DFT results

The reaction Hf(NEtMe)4 → Hf(NEtMe)3* + NEtMe* (Hf(NEtMe)4 = tetrakis(ethylmethylamido)hafnium) on Ru(0001), with a quarter layer of O in hcp hollows (2×2) (1.01 nm² cell) was studied in r²SCAN+rVV10 (remark: crowded by its periodic images), where its Bader net atomic charge of the reacting Ru at the saddle point equals 0.23 e, its Bader net atomic charge of the reacting O at the saddle point equals -1.10 e, its Bader net atomic charge of the reacting Hf at the saddle point equals 2.38 e and its Bader net atomic charge of the reacting N at the saddle point equals -1.06 e.